Task: estimate the ωB97M-V//ωB97X-D3(BJ) result for the gas-phase dissociative electron attachment e⁻ + ZrF3(NMe2) → ZrF2(NMe2) + F⁻ (remark: not checked against measurements).
Answer: thermochemical threshold energy at 0 K 3.33 eV

Q: What does PBE0-D3(BJ)//ωB97X-D3(BJ) give for the process CF2I(g) + e⁻ → CF2(g) + I⁺(g) + 2e⁻ (remark: not checked against measurements)?
A: The thermochemical threshold energy at 0 K is 11.46 eV.